DFT results

r2SCAN+D4 run on cubic IrSeBr (space group F-43m) finished: formation energy from the elements = -0.34 eV per atom